HSE run on α-alumina, La(Al)–Y(Al) pair, charge +2, spin 1, about C1 symmetry, nucleus: Al with 5 O at 1.78 to 2.01 Å, 2.28 Å from the atom with the most spin (remark: the isotropic part lacks core polarization) finished: ²⁷Al Fermi contact coupling A_iso = -8.97 MHz, ²⁷Al dipolar hyperfine coupling b (A_∥ = a_iso + 2b) = -0.19 MHz
r²SCAN+rVV10//rev-vdW-DF2 run on the reaction AlH2(acac)* → AlH2* + acac* on Al-terminated Ni2Al3(10-11), acac: acetylacetonate (remark: the same calculation in rev-vdW-DF2 missed its lab check; the saddle has no imaginary mode on a rigid slab; the barrier may be far too high, as the path may not begin at the reactant's lowest pose) finished: transition-state energy referenced to the vapour-phase reactant = -2.31 eV